Simulation summary

We ran r2SCAN on SrCaF₄ [Pnma] and found that its cell volume per atom is 13.3 A^3/atom.
When IrSi₃P₃ [Cm] is calculated with r2SCAN, the net magnetization is 0.00 μB/atom.
We ran r2SCAN+U on MgFe(CO₃)₂ [R3̄] (remark: the magnetic order is undecided) and found that its site magnetic moment (max.) is 3.51 μ_B, its magnetization is 0.49 T and its lowest energy among non-FM spin configurations, referenced to FM is 0.0 meV per magnetic atom.
We ran r2SCAN on cesium perchlorate [Pnma] and found that its mass density is 3.32 g/cm³, its energy relative to competing phases is 16 meV atom⁻¹ and its cohesion energy is 2.98 eV/atom. Measurements on it find a density of 3.327 g/cm³ (298 K).